First-principles data

ωB97X-D3(BJ) run on gaseous TaCl2Br2⁺, singlet, cation of: dibromodichlorotantalum finished: zero-point energy correction = 0.132 eV, lowest vibrational frequency in the harmonic approximation = 83 cm^-1, ω_max (harmonic) = 478 cm^-1
rev-vdW-DF2 run on bond scission of adsorbed CCHCH2CHCCH2CH2CO that gives CCHCH2CHCCHCH2CO* and H* on iridium (111) (remark: not checked against measurements) finished: surface reaction energy ΔE, each adsorbate in its own cell = -0.05 eV
rev-vdW-DF2 run on Ru adatom on a freestanding 2H-MoTe2 monolayer (remark: the same atoms are lower as another defect; such values missed their lab check) finished: (+1/0) defect level above the top of the valence band = 0.04 eV, (+1/0) defect level below the bottom of the conduction band = 1.07 eV, vacuum-aligned ε(+1/0) = -5.04 eV, (0/-1) defect level above the top of the valence band = 0.89 eV, (0/-1) defect level below the bottom of the conduction band = 0.22 eV, vacuum-aligned ε(0/-1) = -4.19 eV
HSE06 on r2SCAN geometries run on amorphous In-Zn oxide (In:Zn = 1:3), O atom (bonded to 4 Zn; 3.77 Å from the defect) at interstitial H (charge -1; as a hydroxyl; nearest metals Zn at 2.2 Å, In at 2.4 Å, Zn at 2.5 Å, In at 2.6 Å and Zn at 2.6 Å) (remark: such values missed their lab check; a learned potential made the glass; it may ionize in a larger cell; metals trap two of the electrons, and in HSE06 such forms are almost never as stable as charge +1; includes a lasting rearrangement of the glass) finished: ¹⁷O C_Q = 3.08 MHz